Calculated properties

| Compound | Symmetry | Case | Theory | Result |
|---|---|---|---|---|
| Cd3MgO4 | Cmmm | - | r2SCAN meta-GGA | mass density 7.182 g cm⁻³; nearest-neighbor distance averaged over all atoms 2.250 Å; a-axis lattice constant 6.544 Å; unit-cell parameter b 9.242 Å; c-axis length 3.254 Å; mean distance d_avg of the 6 nearest atoms from the Mg site 2.207 Å |
| Ti8Fe6IrPt | I4/mmm | - | r2SCAN meta-GGA | mass density 8.613 g cm⁻³; nearest-neighbor distance averaged over all atoms 2.558 Å; a-axis lattice constant 4.152 Å; c-axis length 24.72 Å; mean distance d_avg of the 14 nearest atoms from the Pt site 2.855 Å |
| Pb2CdS3 | Immm | - | r2SCAN meta-GGA | mass density 7.025 g cm⁻³; nearest-neighbor distance averaged over all atoms 2.806 Å; a-axis lattice constant 4.058 Å; unit-cell parameter b 5.896 Å; c-axis length 12.31 Å; mean distance d_avg of the 6 nearest atoms from the Cd site 2.802 Å |
| HfPtVS6 | P-31c | - | r²SCAN+D3(BJ) | mass density 5.738 g cm⁻³; nearest-neighbor distance averaged over all atoms 2.403 Å; a-axis lattice constant 5.953 Å; c-axis length 11.63 Å |
| Sc4AsSe4 | C2/m | - | r2SCAN meta-GGA | mass density 4.689 g cm⁻³; nearest-neighbor distance averaged over all atoms 2.695 Å; a-axis lattice constant 12.82 Å; unit-cell parameter b 3.852 Å; c-axis length 9.464 Å; β (conventional cell) 120.1 ° |
| AgAu2InSn2 | P-4m2 | - | GGA-PBEsol | mass density 10.38 g cm⁻³; nearest-neighbor distance averaged over all atoms 2.809 Å; a-axis lattice constant 4.599 Å; c-axis length 6.463 Å; mean distance d_avg of the 4 nearest atoms from the Sn site 2.810 Å |
| Ga7P5Sb2 | R3m | - | r2SCAN meta-GGA | mass density 4.665 g cm⁻³; nearest-neighbor distance averaged over all atoms 2.393 Å; a-axis lattice constant 3.990 Å; c-axis length 68.66 Å; mean distance d_avg of the 4 nearest atoms from the Ga site 2.449 Å |
| TiMo3Se7Te | P3m1 | - | r²SCAN+D3(BJ) | mass density 6.570 g cm⁻³; nearest-neighbor distance averaged over all atoms 2.551 Å; a-axis lattice constant 3.373 Å; c-axis length 26.06 Å; mean distance d_avg of the 6 nearest atoms from the Ti site 2.537 Å |
| IrNi3SiGe | P-6m2 | - | r2SCAN meta-GGA | mass density 10.66 g cm⁻³; nearest-neighbor distance averaged over all atoms 2.358 Å; a-axis lattice constant 4.059 Å; c-axis length 5.122 Å; mean distance d_avg of the 11 nearest atoms from the Ir site 2.585 Å |
| Hf4GaSe8 | F-43m | - | r2SCAN meta-GGA | mass density 7.514 g cm⁻³; nearest-neighbor distance averaged over all atoms 2.563 Å; a-axis lattice constant 10.78 Å; average distance from the Se site to its first coordination shell 2.672 Å |
| Ba2Cu2AsSbF2 | P4mm | - | GGA-PBEsol | mass density 6.319 g cm⁻³; nearest-neighbor distance averaged over all atoms 2.542 Å; a-axis lattice constant 4.294 Å; c-axis length 9.070 Å; mean distance d_avg of the 8 nearest atoms from the Cu site 2.773 Å |
| CsCl-type RhIn | Pm-3m | +1.5% biaxial strain in the (001) plane | r2SCAN meta-GGA | mass density 10.85 g cm⁻³; nearest-neighbor distance averaged over all atoms 2.788 Å; shortest Rh–X distance (X in the first shell) 2.788 Å; distance from Rh to its farthest first-shell neighbor 2.788 Å; relative change in the (001) interplanar spacing -2.158 % |
| NaCaIrH6 | P4/nmm | - | HSE06 hybrid DFT | mass density 4.530 g cm⁻³; nearest-neighbor distance averaged over all atoms 1.865 Å; a-axis lattice constant 5.144 Å; c-axis length 7.241 Å |
| BaCdAg2Te2F2 | P4mm | - | r2SCAN meta-GGA | mass density 6.922 g cm⁻³; nearest-neighbor distance averaged over all atoms 2.712 Å; a-axis lattice constant 4.277 Å; c-axis length 9.950 Å; mean distance d_avg of the 4 nearest atoms from the Cd site 2.539 Å |
| LaPtAl | C2/m | - | r2SCAN meta-GGA | mass density 8.543 g cm⁻³; nearest-neighbor distance averaged over all atoms 2.649 Å; a-axis lattice constant 11.45 Å; unit-cell parameter b 4.473 Å; c-axis length 5.551 Å; β (conventional cell) 99.27 ° |
| Zr6GeBi2 | P-6 | - | r2SCAN meta-GGA | mass density 8.377 g cm⁻³; nearest-neighbor distance averaged over all atoms 2.865 Å |
| Hf3TiC2Te2 | P-3m1 | - | r2SCAN meta-GGA | mass density 10.59 g cm⁻³; nearest-neighbor distance averaged over all atoms 2.447 Å; a-axis lattice constant 3.479 Å; c-axis length 25.81 Å; mean distance d_avg of the 6 nearest atoms from the Te site 2.910 Å |
| NbHfPt2Te8 | C2/m | - | r²SCAN+rVV10 | mass density 8.464 g cm⁻³; nearest-neighbor distance averaged over all atoms 2.761 Å; a-axis lattice constant 25.48 Å; unit-cell parameter b 3.936 Å; c-axis length 6.832 Å; β (conventional cell) 105.5 ° |
| Mg5CrNi2O8 | P4/mmm | - | r2SCAN meta-GGA | mass density 4.653 g cm⁻³; nearest-neighbor distance averaged over all atoms 2.061 Å; a-axis lattice constant 4.230 Å; c-axis length 8.354 Å; mean distance d_avg of the 6 nearest atoms from the Cr site 2.089 Å |
| ZnIn4As4S | R3m | - | HSE06 hybrid DFT | mass density 5.279 g cm⁻³; nearest-neighbor distance averaged over all atoms 2.554 Å; a-axis lattice constant 4.252 Å; c-axis length 51.62 Å; mean distance d_avg of the 4 nearest atoms from the In site 2.614 Å |
| MoSn3Te8 | P3m1 | - | rev-vdW-DF2 | mass density 6.704 g cm⁻³; nearest-neighbor distance averaged over all atoms 2.948 Å; a-axis lattice constant 4.125 Å; c-axis length 24.76 Å; mean distance d_avg of the 3 nearest atoms from the Te site 2.952 Å |
| Cu2HfTe3 | P21/m | - | r²SCAN+D3(BJ) | mass density 7.481 g cm⁻³; nearest-neighbor distance averaged over all atoms 2.641 Å; a-axis lattice constant 7.582 Å; unit-cell parameter b 3.964 Å; c-axis length 10.53 Å; β (conventional cell) 105.0 ° |
| SrPd2GaP | I4mm | - | r2SCAN meta-GGA | mass density 7.064 g cm⁻³; nearest-neighbor distance averaged over all atoms 2.633 Å; a-axis lattice constant 4.333 Å; c-axis length 10.04 Å; mean distance d_avg of the 5 nearest atoms from the Ga site 2.536 Å |
| Ce2ZnNiN | P4/mmm | - | GGA-PBEsol | mass density 7.830 g cm⁻³; nearest-neighbor distance averaged over all atoms 2.353 Å; a-axis lattice constant 4.748 Å; c-axis length 3.936 Å; mean distance d_avg of the 2 nearest atoms from the Zn site 1.968 Å |
| CuSiF6 | P-1 | - | r2SCAN meta-GGA | mass density 3.938 g cm⁻³; nearest-neighbor distance averaged over all atoms 1.723 Å; a-axis lattice constant 4.723 Å; unit-cell parameter b 4.854 Å; c-axis length 5.030 Å; mean distance d_avg of the 6 nearest atoms from the Si site 1.698 Å |
| RhNiPt2Al4 | Imm2 | - | r2SCAN meta-GGA | mass density 10.15 g cm⁻³; nearest-neighbor distance averaged over all atoms 2.567 Å; a-axis lattice constant 5.934 Å; unit-cell parameter b 5.964 Å; c-axis length 12.20 Å; average distance from the Pt site to its first coordination shell 2.677 Å |
| BaYPb | I4/mmm | - | r2SCAN meta-GGA | mass density 6.268 g cm⁻³; nearest-neighbor distance averaged over all atoms 3.434 Å; a-axis lattice constant 4.989 Å; c-axis length 18.45 Å; mean distance d_avg of the 9 nearest atoms from the Pb site 3.532 Å |
| Mg2Ta2Sc | I4/mmm | - | r2SCAN meta-GGA | mass density 7.543 g cm⁻³; nearest-neighbor distance averaged over all atoms 2.917 Å; a-axis lattice constant 2.917 Å; c-axis length 23.57 Å; mean distance d_avg of the 12 nearest atoms from the Ta site 3.038 Å |
| CrInF6 | R-3 | - | GGA-PBEsol | mass density 4.446 g cm⁻³; nearest-neighbor distance averaged over all atoms 1.928 Å; a-axis lattice constant 5.118 Å; c-axis length 13.87 Å; mean distance d_avg of the 6 nearest atoms from the In site 2.087 Å |
| Li2SnGeSe4 | I-42m | - | GGA-PBEsol | mass density 4.775 g cm⁻³; nearest-neighbor distance averaged over all atoms 2.513 Å; a-axis lattice constant 6.860 Å; c-axis length 7.700 Å; mean distance d_avg of the 8 nearest atoms from the Sn site 3.187 Å |
| C5H12Te4 | I-4 | - | r²SCAN+rVV10 | mass density 3.176 g cm⁻³; nearest-neighbor distance averaged over all atoms 1.333 Å; a-axis lattice constant 8.651 Å; average distance from the Te site to its first coordination shell 1.671 Å |
| pyrite-type SiN2 | - | +1.2% biaxial strain in the (001) plane | HSE06 hybrid DFT | mass density 4.233 g cm⁻³; nearest-neighbor distance averaged over all atoms 1.600 Å; shortest N–X distance (X in the first shell) 1.460 Å; distance from N to its farthest first-shell neighbor 1.460 Å; relative change in the (001) interplanar spacing -0.427 % |